formula & space group & functional & EPC constant λ & electronic mean free path at T = 300 K [nm] \\
\hline
orthorhombic Mg1 Si1 & Cmcm & r²SCAN & 0.630 & 7.259 \\
cubic V1 W1 & Fd-3m & r²SCAN & 0.471 & 7.707 \\
Pd & - & PBEsol & 0.329 & 7.671 \\
orthorhombic ordered Ta0.5Nb0.5W3 & Cmmm & r²SCAN & 0.176 & 25.15 \\
cubic Cu4 Nb1 Pd1 & F-43m & r²SCAN & 0.635 & 2.311 \\
orthorhombic Al4 Nb1 Ti1 & Amm2 & r²SCAN & 0.254 & 10.78 \\
orthorhombic Ga1 Ti1 W6 & Amm2 & r²SCAN & 0.914 & 6.295 \\
orthorhombic Ir1 Ni1 & Pmmn & r²SCAN & 0.288 & 6.444 \\